In the lab, MgO (Fm-3m) shows a longitudinal speed of sound of 9.71 km/s (298 K), a transverse speed of sound of 6.05 km/s (298 K) and a Debye temperature of 946 K (limit as T approaches 0 K).
Task: estimate the PET-MAD-S 1.6 (machine-learned potential) result for B1 MgO.
Answer: isotropic aggregate V<sub>P</sub> 9.785 km/s, transverse sound velocity v<sub>t</sub> of the polycrystalline aggregate 6.164 km/s and Debye temperature from elastic constants 961.2 K

Q: What does MACE-MPA-0 (machine-learned potential) give for TiC in Fm-3m (on the lattice of HfC)?
A: The isotropic aggregate V<sub>P</sub> is 8.296 km/s, the transverse sound velocity v<sub>t</sub> of the polycrystalline aggregate is 5.538 km/s and the Debye temperature from elastic constants is 775.1 K.

Task: estimate the PBEsol result for SnP in I4mm.
Answer: isotropic aggregate V<sub>P</sub> 4.611 km/s, transverse sound velocity v<sub>t</sub> of the polycrystalline aggregate 2.653 km/s and Debye temperature from elastic constants 314.7 K

In experiments on ZrV2 (Fd-3m), the Debye temperature is 219 K (Laves phase, calorimetric).
Q: What does SevenNet-0 (machine-learned potential) give for cubic Laves phase ZrV<sub>2</sub>?
A: The isotropic aggregate V<sub>P</sub> is 4.683 km/s, the transverse sound velocity v<sub>t</sub> of the polycrystalline aggregate is 0.599 km/s and the Debye temperature from elastic constants is 79.98 K.

Task: estimate the PET-OMat-S (machine-learned potential) result for Ni2InSn in Fm-3m.
Answer: isotropic aggregate V<sub>P</sub> 3.976 km/s, transverse sound velocity v<sub>t</sub> of the polycrystalline aggregate 1.623 km/s and Debye temperature from elastic constants 218.1 K

In experiments on Ti (P63/mmc), the longitudinal speed of sound is 6070 m/s (298 K), the transverse speed of sound is 3182 m/s (293 K) and the Debye temperature is 430 K (approximate).
Q: What does EAM (force field) give for Ti in Fm-3m?
A: The isotropic aggregate V<sub>P</sub> is 5.697 km/s, the transverse sound velocity v<sub>t</sub> of the polycrystalline aggregate is 2.771 km/s and the Debye temperature from elastic constants is 354.1 K.

Q: What does PET-OMat-S (machine-learned potential) give for MoRu2Al in Fm-3m?
A: The isotropic aggregate V<sub>P</sub> is 5.941 km/s, the transverse sound velocity v<sub>t</sub> of the polycrystalline aggregate is 2.771 km/s and the Debye temperature from elastic constants is 383.2 K.

Q: What does PBEsol give for Zn<sub>4</sub>TeO<sub>7</sub> in F-43m?
A: The isotropic aggregate V<sub>P</sub> is 5.835 km/s, the transverse sound velocity v<sub>t</sub> of the polycrystalline aggregate is 2.445 km/s and the Debye temperature from elastic constants is 346.4 K.

In experiments on Ti0.5Nb0.5 (alloy), the Debye temperature is 236 K (calorimetric, read from smoothed curve through measured alloy data).
Task: estimate the PBE result for TiNb in Cmmm.
Answer: isotropic aggregate V<sub>P</sub> 5.298 km/s, transverse sound velocity v<sub>t</sub> of the polycrystalline aggregate 2.339 km/s and Debye temperature from elastic constants 302.2 K

Task: estimate the PBEsol result for GaAl<sub>2</sub>BAs<sub>4</sub> in Pmm2.
Answer: isotropic aggregate V<sub>P</sub> 5.732 km/s, transverse sound velocity v<sub>t</sub> of the polycrystalline aggregate 3.282 km/s and Debye temperature from elastic constants 397.5 K

Experimentally, GaAs (F-43m) has a longitudinal speed of sound of 5.09 km/s (298 K) and a transverse speed of sound of 3.35 km/s (single crystal, 300 K, piezoelectrically active shear mode). Experimentally, GaAs (cubic, F-43m) has a Debye temperature of 344 K.
Task: estimate the LDA result for wurtzite GaAs.
Answer: isotropic aggregate V<sub>P</sub> 4.990 km/s, transverse sound velocity v<sub>t</sub> of the polycrystalline aggregate 2.848 km/s and Debye temperature from elastic constants 334.7 K

Task: estimate the MACE-MPA-0 (machine-learned potential) result for Mg<sub>3</sub>Y<sub>2</sub>As<sub>4</sub> in P-43m.
Answer: isotropic aggregate V<sub>P</sub> 4.465 km/s, transverse sound velocity v<sub>t</sub> of the polycrystalline aggregate 1.936 km/s and Debye temperature from elastic constants 210.7 K

Measurements on PbTe (Fm-3m) find a longitudinal speed of sound of 2910 m/s (300 K, ultrasonic pulse-echo), a transverse speed of sound of 1610 m/s (300 K, ultrasonic pulse-echo) and a Debye temperature of 125 K (cubic, single crystal).
Task: estimate the PBEsol result for rock-salt PbTe in Fm-3m.
Answer: isotropic aggregate V<sub>P</sub> 3.130 km/s, transverse sound velocity v<sub>t</sub> of the polycrystalline aggregate 1.817 km/s and Debye temperature from elastic constants 186.7 K

Q: What does optB88-vdW give for TaP in Fm-3m?
A: The isotropic aggregate V<sub>P</sub> is 5.182 km/s, the transverse sound velocity v<sub>t</sub> of the polycrystalline aggregate is 2.757 km/s and the Debye temperature from elastic constants is 361.9 K.

Q: What does PBE give for PtSi in P63/mmc?
A: The isotropic aggregate V<sub>P</sub> is 4.690 km/s, the transverse sound velocity v<sub>t</sub> of the polycrystalline aggregate is 2.170 km/s and the Debye temperature from elastic constants is 288.1 K.

Task: estimate the SevenNet-l3i5 (machine-learned potential) result for Na<sub>6</sub>Te<sub>2</sub>O<sub>8</sub>FCl in Fm-3m.
Answer: isotropic aggregate V<sub>P</sub> 4.039 km/s, transverse sound velocity v<sub>t</sub> of the polycrystalline aggregate 2.161 km/s and Debye temperature from elastic constants 275.1 K